Computed values

r2SCAN+D3(BJ) predicts that oxygen on the sulfur site (site 1 of 2) in TaS₂ in R3̄m, #166 (site fraction 1/16) has a density of electronic states g(E) within roughly 0.4 eV on either side of the Fermi level of 0.447 states/eV per atom.
HSEsol predicts that a neutral Sr-on-Ba antisite in Ba3SrAu4 in Im-3m (32-atom cell) has a density of electronic states g(E) within roughly 0.4 eV on either side of the Fermi level of 0.658 states/eV per atom.